Computed values

When cubic CsVN₂ (Fd-3m) is calculated with r2SCAN, the computed bandgap is 0.76 eV.

When SbF3 (Ama2) is calculated with HSE06, the computed direct gap Eg^dir is 6.33 eV.

We ran AFQMC on cohesion (against r2SCAN+rVV10) on Al2BiAs (I-42d) and found that its AFQMC correction to the cohesive energy is -0.06 eV atom⁻¹.

When cubic Lu₃Os₄Si₁₃ (Pm-3n) is calculated with r2SCAN, harmonic, the lowest zone-centre optical mode frequency calculated with r2SCAN (negative if imaginary) is 31 1/cm, the highest zone-centre mode frequency from r²SCAN, neglecting LO–TO splitting is 476 1/cm, the min. cell-doubling phonon freq. (r2SCAN, imaginary as negative) is 45 1/cm, the softest unstable phonon frequency calculated with the r2SCAN functional (negative, or 0 if there is none) is 0 1/cm, the highest frequency in the r²SCAN phonon dispersion is 476 1/cm and the first moment of the normalized r2SCAN phonon density of states is 225 1/cm.

When tetragonal AgIn₃Sb₂Te₂ (P-4m2) is calculated with HSE06, the computed bandgap is 0.45 eV.

We ran r2SCAN on cubic HfNi₅ (F-43m) and found that its mean atomic volume is 12.1 Å³ per atom.

When trigonal BaAg₂MnV₂O₈ (P-3) (start: r²SCAN) is calculated with spin-polarised G0W0 from r2SCAN, the E(lowest empty d) − E_CBM (G0W0, r2SCAN starting point) is 0.27 eV.

When a (11-1) slab of monoclinic Fe₆Ga (C2/m) is calculated with r2SCAN, the surface energy σ is 2.33 J/m2.

We ran r2SCAN+DMFT at 600 K with a fixed double counting on orthorhombic MnCoP₂ (Pmn2₁) (double counting: fixed, kelvin: 600) and found that its spectral weight on magnetic ions normalised to the total at the poorer edge of the DMFT energy gap, assigned 0 if there is no gap or a broad band sets it is 0.00 %.

We ran r2SCAN on a (211) slab of brownmillerite Ca₂FeAlO₅ and found that its surface energy σ is 1.38 J/m2.

We ran the RPA on the volume (on r2SCAN's orbitals) on orthorhombic Th₅Si₆ (Cmmm) and found that its RPA equilibrium volume is 23.04 Å³ per atom.

We ran r2SCAN+rVV10 on monoclinic ScI₂Br (C2/m) and found that its mean atomic volume is 36.2 Å³ per atom.